Computed values

LDA run on BeH2 (space group I-42d), (110) surface, 11.1 Å film finished: valence band maximum below the vacuum level = 7.40 eV